With r²SCAN, we obtain for cleavage through a sheet of As on Si sites in the (001) plane of MoSi2 [I4/mmm] (C11b structure, 2.44 As per nm² or 1 per 4 primitive cells of the plane, neutral cell, cut between atomic planes 1.33 Å apart, with Si outermost on both sides, with As on the relaxed surface after cleaving) a work function (of the face with As) of 4.46 eV.

With RPBE on rescaled PBEsol geometries, we obtain for the (375) surface of NiSi2 (fluorite structure, unreconstructed, terrace ending in a whole Si-Ni-Si layer, vicinal to (111), third lowest-energy edge termination in PBEsol at midway chemical potentials, whose least coordinated atom is Ni with 4 neighbours, with 1 fewer Si atom per period than the crystal and its terraces would have) (remark: not checked against measurements) a work function of 4.45 eV.

Calculations on cleavage through a sheet of interstitial H in the (111) plane of Rh [Fm-3m] (8.0 H per nm² or 1 per 2 primitive cells of the plane, neutral cell, cut between atomic planes 2.19 Å apart, with H on the relaxed surface after cleaving) with r²SCAN yield a work function (of the face with H) of 5.25 eV.

Calculations on a (10-10)-oriented hexagonal Co surface [P6_3/mmc] (terrace terminated by a closely spaced double layer, without reconstruction) with r2SCAN+rVV10 on rescaled PBEsol geometries (remark: not checked against measurements) yield a work function of 4.81 eV. In experiments on Co (hcp, P63/mmc), the work function is 5 eV.

With r²SCAN, we obtain for a (100)-oriented cubic BeSe surface [F-43m] (18.1 Å thick slab with Se- and Be-terminated faces, cleaved between planes 1.29 Å apart, relaxed in a (1×1) surface cell) (remark: may depend on the slab's thickness) a work function (on the side cut with Se outermost) of 7.06 eV and a work function (on the side cut with Be outermost) of 4.54 eV.

Calculations on (100) cleavage through a layer of substitutional S on Mo sites in cubic Mo [Im-3m] (sulfur sheet concentration 2.52/nm², equivalent to 1 in every 4 primitive planar cells, neutral supercell, split at an interlayer distance of 1.58 Å and then relaxed, S on the exposed face) with r²SCAN (remark: r2SCAN probably overstates the clean faces' magnetism) yield a work function (of the face with S) of 3.41 eV.

With LDA on rescaled PBEsol geometries, we obtain for a (734)-oriented cubic W surface [Im-3m] (stepped surface with (211) terraces, unreconstructed) (remark: not checked against measurements) a work function of 4.63 eV. When W (Im-3m) is measured, the work function is 4.54 eV (clean, bulk).

With r²SCAN, we obtain for (100) cleavage through a layer of substitutional C on N sites in cubic TiN [Fm-3m] (C sheet, 2.79 per nm² or 1 per 4 primitive cells of the plane, charge-balanced cell, cut between atomic planes 2.12 Å apart, Ti and N outermost on either side, post-cleavage relaxed surface with C) a work function (of the face with C) of 3.01 eV.

With r2SCAN+rVV10 on rescaled PBEsol geometries, we obtain for the (0 1 -1 11) face of hexagonal Ti [P6_3/mmc] (stepped surface with (0001) terraces, unreconstructed) (remark: not checked against measurements; run without spin, though a magnetic state lies lower) a work function of 4.25 eV.

Calculations on (111) cleavage through a layer of substitutional Al on Cu sites in cubic Cu [Fm-3m] (aluminum sheet concentration 2.01/nm², equivalent to 1 in every 9 primitive planar cells, neutral supercell, split at an interlayer distance of 2.06 Å and then relaxed, Al on the exposed face) with r²SCAN yield a work function (of the face with Al) of 4.86 eV.

Calculations on (10-10) cleavage through a layer of substitutional Pd on Ta sites in hexagonal TaN [P-6m2] (WC-type structure, 2.95 Pd per nm² or 1 per 4 primitive cells of the plane, neutral cell, cut between atomic planes 1.70 Å apart, with N outermost on one side and Ta on the other, with Pd on the relaxed surface after cleaving) with r²SCAN (remark: r2SCAN probably overstates the clean faces' magnetism; the clean faces are a reconstruction, which may need heat to form) yield a work function (of the face with Pd, on the side cut with Ta outermost) of 4.59 eV.

With r²SCAN, we obtain for (111) cleavage through a layer of substitutional Y on Ir sites in cubic Ir [Fm-3m] (yttrium sheet concentration 3.91/nm², equivalent to 1 in every 4 primitive planar cells, neutral supercell, split at an interlayer distance of 2.22 Å and then relaxed, Y on the exposed face) a work function (of the face with Y) of 3.25 eV.

With r²SCAN, we obtain for the (110) surface of ZrAl3 [I4/mmm] (D023 structure, 17.0 Å slab, relaxed in the 1×1 cell, a cut that shares one atomic plane's atoms between the two sides, with Al outermost on both sides) (remark: r2SCAN probably overstates the clean faces' magnetism) a work function of 3.99 eV. In the lab, ZrAl3 (phase not stated) shows a work function of 3.31 eV (1400 K, approximate).

With r²SCAN, we obtain for a (10-11)-oriented hexagonal TiB2 surface [P6/mmm] (AlB2-structured 16.3 Å slab with B at both surfaces, split between planes 1.36 Å apart, relaxed in a 1×1 cell) a work function of 4.53 eV. When TiB2 (P6/mmm) is measured, the work function is 3.95 eV (Richardson constant A = 35 A/cm2/K2, thermionic emission).

With r²SCAN, we obtain for a (11-20)-oriented hexagonal MoC surface [P-6m2] (WC-type structure, 16.0 Å slab relaxed in a 1×1 surface cell, cleaved between planes 1.46 Å apart, mixed Mo/C termination on both faces) a work function of 4.20 eV. When MoC (phase not stated) is measured, the work function is 3.8 eV.

Calculations on a (111)-oriented cubic CdSe surface [F-43m] (21.2 Å thick slab with Cd- and Se-terminated faces, cleaved between planes 2.65 Å apart, relaxed in a (1×1) surface cell) with r²SCAN (remark: may depend on the slab's thickness) yield a work function (on the side cut with Cd outermost) of 2.64 eV and a work function (on the side cut with Se outermost) of 6.86 eV.